Calculated properties

Task: estimate the vdW-DF2 result for Nb₂TiSnS₈ (#2).
Answer: density of states within about 0.4 eV of the Fermi level 0.408 states/eV per atom

Q: What does DFT (PBEsol) give for SrMgPdGe2 (F222)?
A: The density of states within about 0.4 eV of the Fermi level is 0.391 states/eV per atom.

Task: estimate the DFT (PBEsol) result for Bi₅SbAs₃Se₃ (#8).
Answer: density of states within about 0.4 eV of the Fermi level 0.456 states/eV per atom, highest zone-centre vibration of the computed cell 149.5 cm⁻¹ and energy of mixing from Bi2AsSe and Sb2AsSe in the R-3m structure 1.639 meV/atom

Task: estimate the DFT (r2SCAN) result for Y₄Te₃Se₅ (#42).
Answer: density of states within about 0.4 eV of the Fermi level 0.156 states/eV per atom and highest zone-centre vibration of the computed cell 192.0 cm⁻¹

Q: What does hybrid DFT (HSE06) give for Zr₅TiN₆ (#164)?
A: The density of states within about 0.4 eV of the Fermi level is 0.300 states/eV per atom.

Q: What does r2SCAN+D3(BJ) give for WHfMo₂S₈ (#187)?
A: The density of states within about 0.4 eV of the Fermi level is 0.104 states/eV per atom.

Task: estimate the AM05 result for CaCdGe (#129).
Answer: density of states within about 0.4 eV of the Fermi level 0.261 states/eV per atom

Task: estimate the DFT-LDA result for Co₂MnFe (#123).
Answer: density of states within about 0.4 eV of the Fermi level 0.806 states/eV per atom, spin polarisation near the Fermi level 22.62 % and largest spin moment on one atom 2.743 μB

Q: What does hybrid DFT (HSE06) give for SrMoO₃ (#12) (remark: doubtful)?
A: The density of states within about 0.4 eV of the Fermi level is 0.301 states/eV per atom.

Task: estimate the SG4 result for CuInGe₂O₆ (#146).
Answer: density of states within about 0.4 eV of the Fermi level 0.679 states/eV per atom

Q: What does rev-vdW-DF2 give for Hf₄GaPbAs₆ (#121)?
A: The density of states within about 0.4 eV of the Fermi level is 0.421 states/eV per atom.

Q: What does rVV10 give for GeSe (#36)?
A: The density of states within about 0.4 eV of the Fermi level is 0.161 states/eV per atom and the highest zone-centre vibration of the computed cell is 288.2 cm⁻¹.